First-principles data

crystal, case, theory, remark, "mean adsorption energy per O atom (O taken from gaseous H2O minus H2, negative if exothermic) [eV]"
a layer of atomic O on the Pd(111) surface, 10.1 O atoms/nm², rev-vdW-DF2, this method missed its lab check on pure metals, 1.49
atomic O adlayer on the Co/Si-terminated CoSi(100) surface, 10.3 O/nm², rev-vdW-DF2, "this method missed its lab check on pure metals; the clean slab may be magnetic; metastable, as a structure with a displaced host atom lies lower", -0.23